First-principles data

amorphous InGaZnO_x (In/Ga/Zn molar ratio 4/1/1), Ga atom (bonded to 4 O; 2.37 Å from the defect) at an O vacancy holding two H (charge +2; as one H on metal and a hydroxyl; the missing O was bonded to 2 In, 1 Ga and 1 Zn; nearest metals In at 1.6 Å, Ga at 2.4 Å, In at 2.5 Å, Zn at 2.8 Å and In at 3.7 Å) by HSE06 on r2SCAN geometries (remark: such values missed their lab check; a learned potential made the glass) -> quadrupole coupling C_Q of ⁷¹Ga 14.3 MHz
quartz (silica) (P3221, No. 154), As_{Si}-B_{Si} pair, charge 0, atom: As with 4 O at 1.64 to 1.71 Å, part of the defect by r2SCAN ΔSCF (remark: such values missed their lab check) -> core-level As 3d binding-energy shift (relative to As on Si's site at charge +1) -1.54 eV, initial-state part of the As 3d shift (relative to As on Si's site at charge +1) -1.52 eV, final-state (screening) part of the As 3d shift (relative to As on Si's site at charge +1) -0.02 eV
amorphous InGaZnO4 (cooled at 270 K/ps), O atom (bonded to 2 In, 1 Ga and 1 Zn; 3.43 Å from the defect) at an O vacancy holding two H (charge 0; as two H on metals; the missing O was bonded to 1 In, 1 Ga and 2 Zn; nearest metals Ga at 1.9 Å, Zn at 2.1 Å, Zn at 3.1 Å, In at 3.3 Å and In at 3.4 Å) by r²SCAN (remark: such values missed their lab check; a learned potential made the glass; includes a lasting rearrangement of the glass) -> quadrupole coupling C_Q of ¹⁷O 2.93 MHz, field-gradient asymmetry η 0.75
gaseous TeOCl, name: chlorooxotellurium by ωB97X-D3(BJ) -> Hirshfeld charge on the Te atom 0.50 e, Hirshfeld charge on the O atom -0.35 e, Hirshfeld charge on the Cl atom -0.15 e, Hirshfeld spin population on the Te atom 0.57, Hirshfeld spin population on the O atom 0.38, Hirshfeld spin population on the Cl atom 0.05